crystal & space group & case & functional & bulk modulus [GPa] & measured \\
\hline
Na15Sn4ReO18F2 & P-1 & - & r2SCAN+rVV10 & 78 & - \\
tetragonal Co10GeNi5Pt4 & P4/mmm & - & r²SCAN & 211 & - \\
YNb3O6 & Cm & - & r²SCAN & 123 & - \\
Lu2Fe4GeSiC2 & Amm2 & - & r²SCAN & 144 & - \\
ReSi18N30H11 & P1 & - & r²SCAN & 100 & - \\
monoclinic AlCsTe2 & C2/c & - & r2SCAN+rVV10 & 14 & - \\
Co2MnGe & Fm-3m & - & r²SCAN & 213 & - \\
hexagonal CuFeGa & P63/mmc & - & r²SCAN & 142 & - \\
rhombohedral O3Rh2 & R-3c & - & r²SCAN & 251 & - \\
tetragonal GeMoO5 & P4/n & - & r²SCAN & 42 & - \\
TaFe4P2 & P42/mnm & - & r²SCAN & 199 & - \\
cubic Fe3Nb5 & Im-3m & - & r²SCAN & 159 & - \\
tetragonal AsLiMn & P4/nmm & - & r2SCAN+rVV10 & 44 & - \\
Co2Pd11In3S2 & I4/mmm & - & r²SCAN & 151 & - \\
monoclinic MnO6Os2 & C2/m & - & r²SCAN & 149 & - \\
monoclinic O5V3 & P21/c & - & r2SCAN+U & 194 & O5V3 (phase not stated): bulk modulus 269 GPa (single crystal, isothermal, linear P-V fit to 5.5 GPa, static compression) \\
hexagonal Co4SbTe3 & P63/mmc & nonmagnetic calculation & r²SCAN & 127 & - \\
monoclinic GaGeMn4 & P2/m & - & r²SCAN & 83 & - \\
LaMgSi2 & Cmmm & - & r²SCAN & 75 & - \\
tetragonal AlGaK2S4 & I-4 & - & r²SCAN & 35 & - \\
LaCoSi2 & Cmcm & - & r²SCAN & 106 & - \\
CuCdO2 & P4/mmm & - & r2SCAN+U & 154 & - \\
monoclinic GeSSeSn & P21/m & - & r2SCAN+rVV10 & 30 & - \\
Mn4Ga5Al4Si2 & P-1 & - & r²SCAN & 81 & - \\